According to SevenNet-l3i5 (machine-learned potential), orthorhombic Al₆Rh₅Ru (Cmmm, No. 65) has a shear modulus (Hill average) of 64.87 GPa, a Young's modulus (Hill average) of 175.7 GPa, a Poisson's ratio (Hill average) of 0.354, a longitudinal speed of sound in a polycrystal of 6.016 km/s, a transverse speed of sound in a polycrystal of 2.857 km/s and an elastic Debye temperature of 401.5 K.

According to MACE-MPA-0 (machine-learned potential), rhombohedral CGe₈Pb (R3m, No. 160) has a shear modulus (Hill average) of 21.29 GPa, a Young's modulus (Hill average) of 56.79 GPa, an elastic constant C11 of 89.16 GPa, an elastic constant C12 of 38.78 GPa, an elastic constant C13 of 39.71 GPa and an elastic constant C33 of 98.71 GPa.